DFT results

an O vacancy with added 2 H near the interface of amorphous Al2O3 on amorphous In3GaZn2O8, 5.2 Å into the amorphous Al2O3 from interface 1 | TASK (remark: one site in one model; a metastable level in HSE06; the same calculation in HSE06 missed its lab check) | E(+1/0) − EV, with EV of amorphous In3GaZn2O8: 0.51 eV